Computed values

sodium calcium lead antimonide NaCa4Pb13Sb2 (space group P4/m, No. 83) by r²SCAN, for the best-conducting or the mean polarisation -> energy of the lowest plasmon for the best-conducting or the mean polarisation 12.80 eV
Tl3SeI (space group I4mm, No. 107) by r²SCAN+rVV10 -> energy of formation -0.46 eV per atom
aluminum fluoride (AlF3) (space group Fd-3m, No. 227) by r²SCAN -> electronic permittivity 1.69
AcBi2O4Cl (space group P4/mmm, No. 123) by r²SCAN -> density 8.31 g/cm³, energy above competing phases -3 meV/atom, cohesive energy 4.73 eV/atom
intermetallic CoRh2Zn (space group Fm-3m, No. 225) by r²SCAN -> lead of parallel spins over the best other order 80 meV per magnetic atom
LiNbO3-type zinc metagermanate (space group R3c, No. 161) by r²SCAN -> density 6.52 g/cm³, energy above competing phases 75 meV/atom, cohesive energy 4.47 eV/atom
PrB3O6 (space group C2/c), temperature: 300 by GGA-PBEsol -> lattice thermal conductivity in its best direction at 300 K by the Boltzmann equation in PBEsol 8.96 W/(m K), mean lattice thermal conductivity with one isotope of each element at 300 K by the Boltzmann equation in PBEsol 5.26 W/(m K), share of the heat-carrying phonons' scattering that is by four-phonon collisions at 300 K by the Boltzmann equation in PBEsol 13 %, free path beyond which half of the heat is carried at 300 K by the Boltzmann equation in PBEsol 12.8 nm
TaNbSn (space group Cmcm) by r²SCAN -> volume 19.1 Å³ per atom
ZnInSbTe (space group Pmn21) by r²SCAN+rVV10 -> density 5.68 g/cm³, energy above competing phases 28 meV/atom, cohesive energy 2.75 eV/atom
iron(II) fluoride (FeF2) (space group Pbca, No. 61) by r²SCAN -> net moment 0.00 μB per atom [lab value: FeF2 (amorphous): saturation moment per atom = 1.3 μB (film, approximate; saturated at high field, below 21 K, magnetization)]
intermetallic CaMg2Au (space group Pnma, No. 62) by r²SCAN -> volume 23.6 Å³ per atom
rubidium copper sulfide RbCu3S2 (space group C2/m, No. 12) by r²SCAN+rVV10 -> volume 18.2 Å³ per atom
LaAcIn (space group P63/mmc) by PET-OMat, harmonic, on a structure that the potential relaxed and DFT didn't -> lowest optical phonon at Γ (negative if imaginary) by a learned potential 40 cm⁻¹, highest phonon at Γ without the LO shift by a learned potential 122 cm⁻¹, lowest phonon among the waves that double the cell (negative if imaginary) by a learned potential -29 cm⁻¹, most imaginary phonon (negative, or 0 if there is none) by a learned potential -29 cm⁻¹, top of the phonon spectrum by a learned potential 124 cm⁻¹
lithium zirconium selenide Li2Zr5Se8 (space group C2/m, No. 12) by r²SCAN -> ratio of the second-greatest to the greatest of the three principal plasma energies 0.98, mean ε2 of the transitions between bands from 800 to 2500 nm 19.4, mean absorption of a small sphere in water from 700 to 1350 nm 15.7 μm² per μm³, mean absorption of a small sphere in water from 400 to 700 nm 21.1 μm² per μm³
lithium hexafluoroaluminate (Li3AlF6) (space group R-3m, No. 166) by r²SCAN+rVV10 -> calculated band gap 7.84 eV
potassium mercury scandium sulfide KHgScS3 (space group P2_1/m, No. 11), gap: HSE06, wavelength: 589, thickness: 500 by r²SCAN+rVV10 with independent particles and HSE06's gap, where absorption reaches 1 per μm (remark: by direct transitions alone, 0.51 eV above the indirect gap) -> photon energy at which absorption reaches 1 per μm 3.28 eV